DFT results

an O vacancy with 2 N in place of 2 O beside it near the interface of amorphous HfO2 on amorphous In2O3, 0.6 Å into the amorphous In2O3 from interface 1 | r2SCAN (remark: one site in one model; one charge is only metastable; the glass itself may hold the carrier; the defect moves or rebonds away from this site; a nearby site is lower; a lower state of another sort isn't counted; includes a wider rearrangement of the stack; an unsure charge correction; the same calculation in HSE06 missed its lab check) | Fermi level above the amorphous In2O3 VBM at which charge states +4 and +3 have equal formation energy -0.18 eV